{"formula": "aluminum antimonide", "sg": "No. 216", "xc": "CHGNet 0.3.0+D3(BJ) (machine-learned potential)", "shear modulus (Hill average) [GPa]": 1.69, "Young's modulus (Hill average) [GPa]": 5.01, "elastic constant C11 [GPa]": 54.65, "elastic constant C12 [GPa]": 54.01, "elastic constant C44 [GPa]": 4.20, "Poisson's ratio (Hill average)": 0.485, "lab value": "shear modulus = 33 GPa (polycrystal, 298 K), Young's modulus = 83 GPa (polycrystal, 298 K), C11 = 89.4 GPa (cubic ZnS structure), C12 = 44.3 GPa (cubic ZnS structure), C44 = 40.76 GPa (zinc blende, 300 K), Poisson's ratio = 0.33 (zincblende)"}
{"formula": "Bi3 S2 Sb3 Se1 Te6", "case": "two-dimensional crystal, strained -1.6% along both in-plane axes", "xc": "LDA", "remark": "doubtful", "ionization potential [eV]": 5.00}